First-principles data

When Ta4OsAu2 [I4/mmm] is calculated with DFT (r2SCAN), the D_calc is 18.16 g cm⁻³, the formation energy with respect to competing phases is 94 meV per atom, the E_coh is 6.85 eV per atom and the density of states at the Fermi level is 0.73 per eV per atom.
When Zn3Tc11W9Si37 [No. 75] is calculated with DFT (r2SCAN), the D_calc is 8.36 g cm⁻³, the formation energy with respect to competing phases is 41 meV per atom, the E_coh is 5.68 eV per atom and the density of states at the Fermi level is 0.20 per eV per atom.
We ran DFT (r2SCAN) on CsCl-type CoSi [Pm-3m] and found that its D_calc is 6.85 g cm⁻³, its E_coh is 5.02 eV per atom and its density of states at the Fermi level is 0.287 per eV per atom. When CoSi (B20, P213) is measured, the density is 6.5 g/cm³.
When Hg4Sc11B20 [No. 187] is calculated with DFT (r2SCAN), the D_calc is 6.00 g cm⁻³, the formation energy with respect to competing phases is 16 meV per atom, the E_coh is 5.65 eV per atom and the density of states at the Fermi level is 0.32 per eV per atom.
We ran DFT (r2SCAN) on Nb6O [No. 51] and found that its D_calc is 8.39 g cm⁻³, its formation energy with respect to competing phases is 37 meV per atom, its E_coh is 6.52 eV per atom and its density of states at the Fermi level is 0.87 per eV per atom.
When silver plumbite [No. 15] is calculated with DFT (r2SCAN), the D_calc is 8.53 g cm⁻³, the formation energy with respect to competing phases is -15 meV per atom and the E_coh is 3.47 eV per atom.
When AlNi16Sm6Si6 [No. 225] is calculated with DFT (r2SCAN), the D_calc is 8.12 g cm⁻³, the formation energy with respect to competing phases is 55 meV per atom and the density of states at the Fermi level is 0.72 per eV per atom.
When Be4PoSe3 [No. 6] is calculated with r2SCAN+rVV10, the D_calc is 5.30 g cm⁻³, the formation energy with respect to competing phases is 52 meV per atom and the E_coh is 3.95 eV per atom.
When W31N48 [No. 162] is calculated with BEEF-vdW, the D_calc is 11.99 g cm⁻³, the formation energy with respect to competing phases is 78 meV per atom and the density of states at the Fermi level is 0.26 per eV per atom.
When rubidium perchlorate [No. 141] is calculated with r2SCAN+rVV10, the D_calc is 3.25 g cm⁻³, the formation energy with respect to competing phases is 23 meV per atom and the E_coh is 3.00 eV per atom. In experiments on RbClO4 (Pnma), the density is 3.01 g/cm³.
We ran r2SCAN+rVV10 on SnInZnN3 [No. 21] and found that its D_calc is 6.71 g cm⁻³, its formation energy with respect to competing phases is 19 meV per atom and its E_coh is 3.81 eV per atom.
We ran r2SCAN+rVV10 on AlSb [F-43m] and found that its D_calc is 4.23 g cm⁻³, its formation energy with respect to competing phases is -238 meV per atom and its E_coh is 3.51 eV per atom. In the lab, AlSb (F-43m) shows a density of 4218 kg/m³ (298 K) and a cohesive energy of 3.47 eV per atom (ZnS type, atomization enthalpy at 298 K, thermochemical cycle).
When BeIr [No. 187] is calculated with DFT (r2SCAN), the D_calc is 14.70 g cm⁻³, the formation energy with respect to competing phases is 118 meV per atom, the E_coh is 5.93 eV per atom and the density of states at the Fermi level is 0.28 per eV per atom.
We ran DFT (r2SCAN) on Pt3Y4Ca [No. 140] and found that its D_calc is 8.38 g cm⁻³, its formation energy with respect to competing phases is 42 meV per atom, its E_coh is 5.47 eV per atom and its density of states at the Fermi level is 0.58 per eV per atom.
We ran r2SCANh on Ag23InBAs7S32 [P1] and found that its D_calc is 4.84 g cm⁻³ and its formation energy with respect to competing phases is 19 meV per atom.
We ran DFT (r2SCAN) on Sc2Hf3 [Cmcm] and found that its D_calc is 8.98 g cm⁻³, its formation energy with respect to competing phases is 11 meV per atom, its E_coh is 5.42 eV per atom and its density of states at the Fermi level is 0.96 per eV per atom.
We ran DFT (r2SCAN) on Cu2Se [P21/c] and found that its D_calc is 6.64 g cm⁻³ and its E_coh is 3.57 eV per atom. When Cu2Se (phase not stated) is measured, the density is 6.7 g/cm³ and the cohesive energy is 3.34 eV per atom (heats of formation).
We ran DFT (r2SCAN) on TiPd4Zn3 [P21] and found that its D_calc is 9.63 g cm⁻³, its formation energy with respect to competing phases is 104 meV per atom, its E_coh is 3.70 eV per atom and its density of states at the Fermi level is 0.46 per eV per atom.
We ran DFT (r2SCAN) on Co8Ir15Zn9 [P3m1] and found that its D_calc is 15.37 g cm⁻³, its formation energy with respect to competing phases is 49 meV per atom and its density of states at the Fermi level is 0.57 per eV per atom.
We ran r2SCAN+rVV10 on AuRbCs [No. 160] and found that its D_calc is 3.83 g cm⁻³, its E_coh is 1.95 eV per atom and its density of states at the Fermi level is 0.701 per eV per atom.
When NbPd7Zn7KF48 [No. 1] is calculated with r2SCAN0, the D_calc is 4.65 g cm⁻³.
When tellurium(VI) oxide [No. 167] is calculated with DFT (r2SCAN), the D_calc is 6.32 g cm⁻³, the formation energy with respect to competing phases is -52 meV per atom and the E_coh is 3.63 eV per atom. When it is measured, the density is 5.08 g/cm³ (288 to 298 K).
We ran DFT (PBEsol) on Au2Ti4SiC2 [No. 194] and found that its D_calc is 8.70 g cm⁻³, its formation energy with respect to competing phases is 33 meV per atom and its density of states at the Fermi level is 0.39 per eV per atom.
We ran DFT (r2SCAN) on Nb4W2AuHg [Pmma] and found that its D_calc is 13.40 g cm⁻³, its formation energy with respect to competing phases is 120 meV per atom, its E_coh is 5.67 eV per atom and its density of states at the Fermi level is 0.59 per eV per atom.